Computed values

Er2NiSb2 [P-4m2], (001) surface
functional: RPBE
adsorption energy of C by RPBE: 3.71 eV
adsorption energy of CH3 by RPBE: 1.19 eV
adsorption energy of C less that of CH3 by RPBE: 2.52 eV

Ba$_{3}$Mo$_{4}$Ir$_{2}$P$_{6}$ [I4/mmm, No. 139]
functional: DFT (PBE)
density: 7.28 g/cm³
energy above competing phases: 63 meV/atom
cohesive energy: 5.17 eV/atom
states at Fermi level: 0.53 per eV per atom